Computed values

Ni(111) without adsorbates, recoil ejection of Ni from the surface, kick along the outward normal to the Ni atom, which has 9 Ni-Ni bonds to the surface and is outermost, 0.62 nm² cell at 0 K, one trajectory after a recoil of 6.479 eV by r²SCAN molecular dynamics => m(Ni) within the atomic spheres at t = 119.49 fs 1.59 μ_B, m(Ni) within the atomic spheres at t = 159.71 fs 1.59 μ_B
elementary step CH2CCHCCH* + * → CHCCHCCH* + H* on Ir(100) by optB88-vdW//rev-vdW-DF2 (remark: the same calculation in rev-vdW-DF2 missed its lab check) => reaction barrier measured from the adsorbed reactant 0.73 eV, apparent activation barrier, referenced to the gas-phase reactant -4.78 eV
HCO* on Ru(0001) bearing 1.3 pre-adsorbed 1,3-cyclohexadiene (chd) molecules per nm², 1.59 nm² cell, chd: 1,3-cyclohexadiene by rev-vdW-DF2 (remark: this method missed its lab check on clean surfaces; an adsorbed state may be short-lived; the search may have missed a lower arrangement of the layer) => formation energy relative to CH4(g), H2O(g) and H2(g) 1.12 eV
gaseous SiF(SH), name: fluoro(sulfanyl)silicon by G0W0@ωB97X-D3(BJ)//ωB97X-D3(BJ) => BE of occupied level 7 (levels counted from the highest, degeneracies grouped) 18.4 eV
diamond cubic elemental silicon (space group Fd-3m, no. 227), N-Se pair (NSi–SeSi), in its lowest form at each charge by r2SCAN meta-GGA => lowest eigenvalue of the elastic dipole tensor in charge state 0 (positive for lattice expansion) -16.8 eV, second-largest principal component of the elastic dipole tensor for charge state 0 (positive if the defect expands the lattice) -16.8 eV, highest principal component of the elastic dipole tensor, P_max (charge state 0, positive for expansion of the host) 1.5 eV
the reaction Mo(acac)3* → Mo(CH3C(O)CC(CH3)O)(acac)2* + H* on Mo(110) precovered with 6.8 NH per nm², 1.75 nm² cell, acac: acetylacetonate by harmonic transition-state theory on r²SCAN+rVV10//rev-vdW-DF2 (remark: the same calculation in rev-vdW-DF2 missed its lab check on clean surfaces' barriers; may be too fast, as any rise to the separated fragments isn't counted) => lg(k_fwd/s⁻¹) at 200 °C 9.4, lg(k_fwd/s⁻¹) at 300 °C 10.2, lg(k_fwd/s⁻¹) at 400 °C 10.7, log10 of the reactive sticking probability at 300 °C, assuming no blocking by the layer 0.0
zinc-blende InP (space group F-43m), interstitial Au, charge +1 by DFT (PBEsol) (remark: rough, as an atom is too loosely held to be harmonic) => radial force constant kr between Au and each of its 3 nearest P neighbours 3.3 eV/Å², radial force constant kr between Au and each of its 3 nearest In neighbours 3.7 eV/Å², bond-stretching force constant k between Au and its 4th closest P atom 0.1 eV/Å²
B1 magnesium monoxide, Mg vacancy (VMg), net spin 3 μB at charge +1 and 2 μB at charge 0 by HSE06 + one-dimensional multiphonon theory (remark: the carrier changes its orbital on the way; from an extrapolated curve; such values missed their lab check badly, and real capture can be far faster) => hole capture cross section by direct multiphonon emission at 300 K for the defect in charge state 0 1.7e-16 cm², hole capture cross section by direct multiphonon emission at 150 K for the defect in charge state 0 1.8e-16 cm², hole capture cross section by direct multiphonon emission at 450 K for the defect in charge state 0 2.1e-16 cm², direct multiphonon hole capture coefficient at 300 K for the defect in charge state 0 1.3e-09 cm³/s, Ea(σp) near 300 K, q = 0 before capture 0.01 eV
monoclinic HfO2(001) hydroxylated to 7.6 bridged OH groups/nm², O atom (bonded to O and Hf of the surface; accepting an H bond from O) of adsorbed atomic O, coverage 0.95 per nm² by r²SCAN ΔSCF on r²SCAN+rVV10 geometries (remark: its lab check passed, but had no case like this; less sure, as electrons probably drifted into a level that the hole pulls down) => O 1s binding energy (referenced to the vacuum level of the adsorbate-free surface, calibrated to one measured line) 536.73 eV, ΔBE(O 1s) vs. the substrate peak 1.43 eV, core-hole screening contribution to the O 1s BE shift relative to the substrate signal 0.44 eV
InGaZnO4 (space group P2/m), Al on Zn's site next to a vacancy of Ga, with its cations ordered, net spin 1 μB at charge -1 and 0 μB at charge -2 by HISS (remark: one charge is never the lowest (negative U); the same atoms are lower as another defect; such values missed their lab check) => E(q = -1, Req of q = -2) − E(q = -1, Req of q = -1) 1.28 eV, Huang–Rhys factor S for relaxation in charge state -1 from the geometry of charge state -2 44, effective vibrational quantum ħΩ at charge -1 along the generalized coordinate Q between charge states -1 and -2 25 meV, E(q = -2, Req of q = -1) − E(q = -2, Req of q = -2) 1.48 eV, Huang–Rhys factor S for relaxation in charge state -2 from the geometry of charge state -1 40, effective vibrational quantum ħΩ at charge -2 along the generalized coordinate Q between charge states -1 and -2 34 meV
protonolysis channel of the gas-phase RhCl3 + (CH3)3CNH2 reaction leading to Rh((CH3)3CNH)Cl2 + HCl by ωB97X-D3(BJ) (remark: a ground state's spin is unsure) => entropy change from separated reactants to the triplet-path TS at 298 K and 1 bar -158.7 J/(mol K), ZPE(TS) − ZPE(separated reactants) for the triplet channel -9.6 kJ mol⁻¹
α-cristobalite SiO2(101) with 4.9 single silanols per nm², band of the rock of CH3 bonded to N (mixed with the antisymmetric deformation of CH3 bonded to N; the highest in wavenumber of 3 such; 2 modes per cell) at the reacting site after the step O-Mo(NMe2)3* → O-MoH(NMe2)2* + MeN=CH2 (earlier: Mo(NMe2)4 binds at O-H and loses NMe2 as HNMe2), 1.6 nm² cell by rev-vdW-DF2 (remark: such values missed their lab check in r2SCAN+rVV10; the product may have lower forms) => intensity-weighted band center in the harmonic approximation 1239 cm⁻¹